Simulation summary

r2SCAN gives SnBa2S3F2 in Pnma, orthorhombic (at 300 K) a force from third-order IFCs as % of that from second-order IFCs at classical thermal displacements of 21, a percentage contribution of four-phonon processes to the scattering of heat-carrying phonons of 6 and a coherence contribution to lattice thermal conductivity in percent of 7.

r2SCAN gives La6Sb4O12Te3 in Fd-3m, cubic (at 600 K) a force from third-order IFCs as % of that from second-order IFCs at classical thermal displacements of 22, a percentage contribution of four-phonon processes to the scattering of heat-carrying phonons of 8 and a coherence contribution to lattice thermal conductivity in percent of 28.

r2SCAN+rVV10 gives TeSe in P1, triclinic (at 300 K) a force from third-order IFCs as % of that from second-order IFCs at classical thermal displacements of 20, a percentage contribution of four-phonon processes to the scattering of heat-carrying phonons of 7 and a coherence contribution to lattice thermal conductivity in percent of 4.

r2SCAN+U gives Ca2CoWO6 in P21/c (at 300 K) a force from third-order IFCs as % of that from second-order IFCs at classical thermal displacements of 16, a percentage contribution of four-phonon processes to the scattering of heat-carrying phonons of 7 and a coherence contribution to lattice thermal conductivity in percent of 11.

r2SCAN gives rock-salt holmium mononitride (at 300 K) a force from third-order IFCs as % of that from second-order IFCs at classical thermal displacements of 12, a percentage contribution of four-phonon processes to the scattering of heat-carrying phonons of 13 and a coherence contribution to lattice thermal conductivity in percent of 1.

r2SCAN+rVV10 gives 1T-PtSe2 in P-3m1 (at 300 K) a force from third-order IFCs as % of that from second-order IFCs at classical thermal displacements of 14, a percentage contribution of four-phonon processes to the scattering of heat-carrying phonons of 4 and a coherence contribution to lattice thermal conductivity in percent of 0.00.

r2SCAN gives Sr2AgSbO6 in P21/c (at 300 K) a force from third-order IFCs as % of that from second-order IFCs at classical thermal displacements of 17, a percentage contribution of four-phonon processes to the scattering of heat-carrying phonons of 11 and a coherence contribution to lattice thermal conductivity in percent of 9.

r2SCAN gives strontium zinc oxide in R-3m, rhombohedral (at 300 K) a force from third-order IFCs as % of that from second-order IFCs at classical thermal displacements of 20, a percentage contribution of four-phonon processes to the scattering of heat-carrying phonons of 14 and a coherence contribution to lattice thermal conductivity in percent of 1.

r2SCAN gives wulfenite (lead(II) molybdate) in I41/a, tetragonal (at 300 K) a force from third-order IFCs as % of that from second-order IFCs at classical thermal displacements of 14, a percentage contribution of four-phonon processes to the scattering of heat-carrying phonons of 16 and a coherence contribution to lattice thermal conductivity in percent of 24.

r2SCAN+rVV10 gives Zr6FeCl14 in Cmce, orthorhombic (at 300 K) a force from third-order IFCs as % of that from second-order IFCs at classical thermal displacements of 17, a percentage contribution of four-phonon processes to the scattering of heat-carrying phonons of 11 and a coherence contribution to lattice thermal conductivity in percent of 10.

r2SCAN predicts that TaScSi2O8 in I-4m2, tetragonal (at 600 K) has a force from third-order IFCs as % of that from second-order IFCs at classical thermal displacements of 17, a percentage contribution of four-phonon processes to the scattering of heat-carrying phonons of 7 and a coherence contribution to lattice thermal conductivity in percent of 9.

r2SCAN predicts that GaCdPS in R3m, rhombohedral (at 300 K) has a force from third-order IFCs as % of that from second-order IFCs at classical thermal displacements of 19, a percentage contribution of four-phonon processes to the scattering of heat-carrying phonons of 17 and a coherence contribution to lattice thermal conductivity in percent of 0.00.